Task: estimate the r²SCAN ΔSCF on r²SCAN+rVV10 geometries result for a surface Hf atom (bonded to 6 O, and to C of the adsorbate; 0.8 Å below the adsorbate-free surface's top heavy atom) beside reacted AlEt3 (split into C4H10Al (on Hf and O) and C2H5 (on Hf)) on bare monoclinic HfO2(001) (coverage 0.95 per nm²) (remark: its lab check passed, but had no case like this; the surface is metastable, as it has a lower form; its calibration, in a metal, may not carry over; other products may be lower; less sure for a transition metal in a compound).
Answer: Hf 4f7/2 binding energy (referenced to the vacuum level of the adsorbate-free surface, calibrated to one measured line) 22.13 eV

Task: estimate the PBEsol ΔSCF on HSE06+D3(BJ) geometries result for an O atom (bonded to 3 Hf at 2.04 to 2.23 Å; 4.4 Å from the defect's centre; 6.6 Å into the amorphous HfO2 from the interface) at an O vacancy (charge +2; 5.2 Å into the amorphous HfO2 from the interface) in a stack of amorphous HfO2 on monolayer WS2 (remark: atoms' shifts narrowly missed their lab check; one small model of the interface; includes a wider rearrangement of the stack).
Answer: O 1s core-level shift with respect to the mean binding energy in the interior of a-HfO2 without the defect 0.25 eV, O 1s binding energy shift due to initial-state effects, relative to the line averaged over the interior of the amorphous HfO2 before the defect is introduced 0.29 eV and total minus initial-state O 1s BE shift, both measured from the mean line inside the amorphous HfO2 with the defect absent -0.04 eV

Task: estimate the DFT-r2SCAN result for vacancy-mediated migration of Be in TiAl3 (I4/mmm, No. 139) (replacing aluminum, with an aluminum-site vacancy as its partner) (remark: not checked against measurements; activation energies built on it missed their lab check).
Answer: barrier to migration parallel to the (001) plane 1.25 eV, upper-bound activation energy for migration in three dimensions 1.51 eV and highest saddle-point energy for solute jumps, relative to the most stable solute–vacancy pair 1.25 eV

Task: estimate the DFT-HSE06 result for an O vacancy with added 2 F near the interface of amorphous La2O3 on amorphous SiO2 (0.5 Å into the amorphous La2O3 from interface 1) (remark: one site in one model; this method missed its lab check).
Answer: thermodynamic charge-state transition energy (0/-2) measured from the valence band top of amorphous La2O3 3.62 eV

Task: estimate the DFT-r2SCAN result for a Ga atom (bonded to 4 O; 3.83 Å from the defect) at an O vacancy with one H 3.8 Å away (charge -1; as H on metal; the missing O was bonded to 2 Ga and 1 Zn; the metals nearest to the vacant site are Zn at 1.7 Å, Ga at 1.8 Å, Zn at 2.1 Å, Zn at 2.4 Å and Zn at 2.8 Å) in amorphous ternary oxide containing gallium and zinc in a mole ratio of 1 to 2 (remark: not checked against measurements; a learned potential made the glass; metals trap two of the electrons, and in HSE06 such forms are almost never as stable as charge +1; without the cell's charged background, about 0.2 eV higher per unit of positive charge; with the core hole its sign may differ).
Answer: initial-state gallium 1s core-electron binding energy minus its mean value in the film without defects -0.30 eV and initial-state contribution to the Ga 1s binding energy shift, referenced to the same atom with no defect present -0.05 eV

Q: What does ωB97M-V/SMD//B3LYP-D4 give for TS2 for Sc–O bond cleavage in ScCl2(H2O)-OSc(OH)2(H2O) (Sc2O3 cluster model) by aqueous HF2⁻ (3 further explicit waters, etchant at 1 mol/L, a path on which the metal first binds the new group; at this point: Sc-F forms)?
A: The Sc–O(leaving group) Wiberg bond index is 0.48, the net atomic charge of the scandium centre from intrinsic atomic orbitals is 1.22 e, the partial charge on the leaving oxygen from intrinsic atomic orbital analysis is -0.82 e and the WBI of the forming Sc–F bond is 0.04.

Task: estimate the r²SCAN+rVV10 result for a supported In_2 cluster on bare WC(0001), W-terminated (non-reacted adsorption configuration) (remark: this method missed its lab check).
Answer: E(heaped or upright) − E(flat-lying) 1.67 eV

Task: estimate the r²SCAN+rVV10 result for the etch step (*Ge)GeF3 + HF(g) + HF(g) → *GeH + GeF4(g) + HF(g) (HF breaking the last Ge-Ge back bond, with a second HF as the proton's relay; once the site has reacted with 2 HF) on Ge(111), with one H on each top Ge atom (1.25 nm² cell) (remark: its k-points omit Γ, so the gap may be too wide).
Answer: HOMO level of the slab before the etch step (E_vac = 0) -5.45 eV and slab LUMO energy vs. vacuum before the reaction step -3.98 eV

Task: estimate the DFT-HSE06 result for P at the Se position in ZnSe (M_tot = 1 μ_B at q = 0, M_tot = 0 μ_B at q = -1) (remark: such values missed their lab check).
Answer: 1D effective phonon energy ħΩ, charge 0, 0/-1 CCD 14 meV, ΔE_rel at q = -1, initial geometry q = 0 0.37 eV, Huang–Rhys S of the final charge state -1 after a vertical transition at the geometry of charge state 0 16, 1D effective phonon energy ħΩ, charge -1, 0/-1 CCD 22 meV and FWHM at 0 K of the luminescence from electron capture by a centre of charge 0 0.23 eV

Q: What does DFT-r2SCAN give for interstitial hydrogen close to the interface between pseudomorphic Al0.25Ga0.75As and GaAs(001) (0.1 Å from interface 1 toward the GaAs bulk, bonded to 1 As and 1 Ga when q = +1, to 1 Ga when q = -1) (remark: one site in one model; one charge is only metastable; the same calculation in HSE06 missed its lab check)?
A: The ε(+1/0) − E_VBM, GaAs is 0.93 eV.

Task: estimate the DFT-r2SCAN result for an In atom (with a share of the trapped electrons; neighbours O at 2.10, 2.20 and 2.21 Å; nearest metal Ga at 2.74 Å; 2.1 Å from the defect) at an O vacancy holding one H (charge -1; as H on metal; the missing O was bonded to 2 In and 2 Ga; nearest metals Ga at 1.6 Å, In at 2.1 Å, Ga at 2.2 Å, In at 2.8 Å and Zn at 3.4 Å) in amorphous In-Ga-Zn oxide (In:Ga:Zn = 3:2:1) (remark: such values missed their lab check, which had only other elements; a learned potential made the glass; it may ionize in a larger cell; metals trap two of the electrons, and in HSE06 such forms are almost never as stable as charge +1).
Answer: ¹¹⁵In quadrupolar coupling constant C_Q -283 MHz and ηQ 0.10

Task: estimate the rev-vdW-DF2 result for Ir(100) with adsorbed CCO.
Answer: q_ads (Bader) -0.36 e, adsorption-induced work function shift Δφ for a surface area of 1.19 nm² per adsorbate -0.13 eV and wavenumber of the stiffest harmonic adsorbate mode 2090 cm⁻¹